PbAgCsF6 (P312, trigonal), neutral lithium at an interstitial site, 27-atom supercell, elemental reference states by DFT-r2SCAN => ΔEf -3.3 eV
SnCs2BrI3 (100) surface (Immm, orthorhombic), 14.4 Å slab by r2SCAN+D3(BJ) => EA 3.1 eV
NbTiZrN3 (110) surface (I4mm, tetragonal), 6.6 Å slab by WC => workfunction 2.5 eV
Fe2CuGe2 (Pmma, orthorhombic), neutral copper vacancy defect, supercell of 30 atoms by HSEsol => density of states within about 0.4 eV of the Fermi energy 0.294 states/eV per atom, spin polarization near the Fermi level -20.58 %, total magnetization of the cell 28.96 μB, maximum local spin moment 2.752 μB